MACE-MPA-0 (machine-learned potential) predicts that Li1 O6 Sb1 Sn1 Ti1 in R3 (remark: doubtful: the cell and its end members may not have kept one structure) has a mixing energy relative to LiSbSn2O6 and LiSbTi2O6 in the R3 structure of 25.65 meV/atom.